formula & case & method & remark & result \\
\hline
the reaction cyclo[C(CH2CH3)CH2CH2CH2CH2CH]* → cyclo[C(CH2CH3)CH2CH2CH2CHCH]* + H* on Mo(321) & - & r2SCAN+rVV10//rev-vdW-DF2 & not checked against measurements & reaction energy (each species adsorbed separately) -0.90 eV \\
reaction of adsorbed cyclo[C(CHCH2)CHCHCHCH] with adsorbed O to adsorbed cyclo[C(CHCH)CHCHCHCH] and OH on Ru(0001) & - & rev-vdW-DF2 & not checked against measurements & reaction energy (each species adsorbed separately) 0.55 eV \\
amorphous WO3 surface bearing 4.1 OH groups per square nanometer, a model of the native oxide on W metal & reaction O-H* + MoOF4 → O-MoOF3* + HF, supercell area of 1.46 nm² & r2SCAN+rVV10 & not checked against measurements; one patch of a glass that a learned potential made & reaction energy (from the separated reactants to the adsorbed products) -0.66 eV; reaction energy (from the separated reactants to the separated products) 0.41 eV; reaction energy (from the separated reactants to the separated products, with the surface annealed) -0.16 eV; desorption energy of the gaseous product 1.07 eV \\
bare W(110) & reaction [O]* + Mo(CO)6 → [O]Mo(CO)5* + CO at a full inhibitor layer of CF3COOH (bound by CF3COOH → C2OF3* + O* + ½ H2; 3.4 per nm²), 1.48 nm² cell & r2SCAN+rVV10 & not checked against measurements & reaction energy (from the separated reactants to the adsorbed products) 0.05 eV; reaction energy (from the separated reactants to the separated products) 0.97 eV \\
F transfer from adsorbed SiCl2F2 to the Si/Ti-terminated C54-TiSi2(131) surface (unit cell with a < b < c) to give SiCl2F* and F* & - & r2SCAN+rVV10//rev-vdW-DF2 & not checked against measurements & reaction energy (each species adsorbed separately) -1.79 eV \\
amorphous SiO2 surface with an OH density of 4.1 nm⁻² & reaction [C4H10O2Si]H* + MoCl5 → [C4H10O2Si]MoCl4* + HCl at a full inhibitor layer of butyltrihydroxysilane (bound by Si(nBu)(OH)3 + H* → SiC4H11O2* + H2O; 2.8 per nm²), less one molecule per cell,, supercell area of 1.45 nm² & optB88-vdW//r2SCAN+rVV10 & not checked against measurements; one patch of a glass that a learned potential made; the separated products may be too high; the slab has a lower form & reaction energy (from the separated reactants to the separated products) -0.46 eV \\
AlF2(a) → AlF(a) + F(a) on RhAl(110)-Al/Rh & - & optB88-vdW//rev-vdW-DF2 & this method puts whole depositions too far uphill & reaction energy (each species adsorbed separately) 0.68 eV \\
otherwise clean Si(001) surface in its 2×1 reconstruction under +1.5% in-plane strain & reaction SiH3* → SiH2* + H* (decomposition of an adsorbed fragment; the group's H moves to a surface Si atom that is three or more bonds from its site, and its Si atom bonds to a surface Si atom that is two bonds from its site) at the two atoms of one dimer (Si-SiH3 and Si-H), surface supercell of 2.44 nm² & r2SCAN+rVV10 & not checked against measurements; a bare dimer is flat rather than buckled in some state; on this stretched face a flat dimer may be lower & reaction energy -0.73 eV; reaction energy (to the product, at the best site found) -0.88 eV \\
CH2OH(a) → HCHO(a) + H(a) on HfN(100)-Hf/N & - & optB88-vdW//rev-vdW-DF2 & not checked against measurements; the program warned about an electronic state & reaction energy (each species adsorbed separately) -1.00 eV \\
splitting of CH3NC(CH3)(O)O* into co-products CH3C(O)O* and CH3N* on the (111) face of copper & - & RPBE//rev-vdW-DF2 & not checked against measurements & reaction energy (each species adsorbed separately) -1.77 eV \\
clean TiN(100) surface & reaction MoCp2H2 → MoH2(C5H5)* + C5H5* (MoCp2H2 = bis(cyclopentadienyl)dihydridomolybdenum), supercell area of 1.16 nm² & optB88-vdW//r2SCAN+rVV10 & not checked against measurements & reaction energy (from the separated reactants to the adsorbed products) -2.20 eV \\
defective α-AlF3(01-12) surface with one AlF3 added as an ad-unit & ligand transfer F* + HCOOH → HCOO* + HF, which hands HCOO to the added Al atom (originally bonded to 5 F), cell area 1.92 nm² & RPBE//r2SCAN+rVV10 & not checked against measurements; the product has a lower form & reaction energy (from the separated reactants to the separated products) 0.66 eV; desorption energy of the gaseous product 0.88 eV \\
reaction Ir(EtCp)(CO)* → Ir(CO)* + (EtCp)* on Ir(111) & - & RPBE//rev-vdW-DF2 & this method puts whole depositions too far uphill & reaction energy (each species adsorbed separately) 0.73 eV \\
Cu2O(100) with a bridging OH density of 5.6 nm⁻², as a model of the native oxide on Cu & reaction O-H* + Mo(C6H6)2 → O-Mo(C6H6)(C6H6·H)*, supercell area of 1.43 nm² & rev-vdW-DF2//r2SCAN+rVV10 & not checked against measurements; a structure isn't fully relaxed & reaction energy (from the separated reactants to the adsorbed products) 0.09 eV \\
H transfer from adsorbed CH3OH to adsorbed acac, giving Hacac* + CH3O*, on Rh(211) & Hacac: acetylacetone (enol), acac: acetylacetonate & rev-vdW-DF2 & not checked against measurements & reaction energy (each species adsorbed separately) -0.26 eV \\
elementary step SiF2I* → SiFI* + F* on Si-terminated MoSi2(10-11) (hexagonal phase) & - & rev-vdW-DF2 & not checked against measurements; the surface itself rearranges & reaction energy (each species adsorbed separately) -0.02 eV \\
surface step MoBr* + H* → Mo* + HBr* over Si-terminated Mo5Si3(110) & - & r2SCAN+rVV10//rev-vdW-DF2 & this method puts whole depositions too far uphill & reaction energy (each species adsorbed separately) 2.75 eV \\
reaction Ni(tmeda)* → Ni* + tmeda* on Ni(111) & tmeda: tetramethylethylenediamine & r2SCAN+rVV10//rev-vdW-DF2 & this method puts whole depositions too far uphill & reaction energy (each species adsorbed separately) 0.90 eV \\
amorphous SiCN:H dielectric whose H atomic fraction is 39% (represented by Si36N22C28H54) & reaction Si-N + HBr → Si-Br + H-N of one molecule with one Si-N bond, a single 1.77 Å bond taken as typical, Si under attack has 3 Si–N and 1 Si–C bonds, leaving N bridges 3 Si with angles of 118° and 122° to the attacked bond & r2SCAN on r2SCAN+rVV10 geometries & the same calculation in r2SCAN+rVV10 missed its lab check on reaction energies; the glass is a bond-switching model & reaction energy (from the free gas and the empty glass, negative if favourable) -0.40 eV \\
bare Ge(111), with adatoms and rest atoms (2×2) & etch step NF3(g) → F (on 1 Ge) + NF2 (near the surface, with no covalent bond to it) (NF3 breaking its N-F bond), cell area 1.66 nm² & r2SCAN+rVV10 & not checked against measurements; the path was followed in a higher electronic state & reaction energy (from the separated reactants to the product) -2.04 eV \\
the reaction COH* → OH* + C* on Si-terminated MnP-type RhSi(011) (axes b < a < c) & - & optB88-vdW//rev-vdW-DF2 & not checked against measurements & reaction energy (each species adsorbed separately) -0.96 eV \\
disordered RuO2 layer on Ru(0001), with 3.8 OH per nm² (a model of ruthenium's native oxide) & reaction TiCl4 → TiCl3* + Cl*, supercell area of 1.57 nm² & RPBE//r2SCAN+rVV10 & not checked against measurements; a structure isn't fully relaxed; its electronic state is in doubt; one patch of a glass that a learned potential made; the reference surface relaxed to a lower form & reaction energy (from the separated reactants to the adsorbed products, with the surface annealed) 0.38 eV \\
Cl-covered Pt(111) (0.9 Cl atoms per nm² on the terrace) & etch step *Pt + *Cl → PtCl(g) (the Pt is an adatom, and takes Cl from the terrace), cell area 1.07 nm² & r2SCAN+rVV10 & not checked against measurements; its electronic state is in doubt & reaction energy (to the adsorbed products, before desorption) -0.36 eV; reaction energy (to the adsorbed product in its lowest form found) -0.50 eV \\
amorphous HfO2 surface with an OH density of 6.7 nm⁻² & reaction Ru(PhEt)(Et-chd) → Ru(PhEt)* + Et-chd (Ru(PhEt)(Et-chd) = (1-ethyl-1,4-cyclohexadiene)(ethylbenzene)ruthenium), supercell area of 1.19 nm² & rev-vdW-DF2//r2SCAN+rVV10 & not checked against measurements; one patch of a glass that a learned potential made & reaction energy (from the separated reactants to the adsorbed products) 0.73 eV; reaction energy (from the separated reactants to the separated products) 1.44 eV; desorption energy of the gaseous product 0.70 eV \\
clean GaAs(001)-β2(2×4), strained by +3.0% in its plane & reaction 2 As (top layer) → As2(g) + a dimer vacancy (desorption of a group V dimer) at the two atoms of one dimer (bare As and bare As), upper dimer, 2.71 nm² supercell & ωB97M-V//r2SCAN+rVV10 & not checked against measurements; for the first to leave a perfect terrace & reaction energy (to the separated products) 3.51 eV \\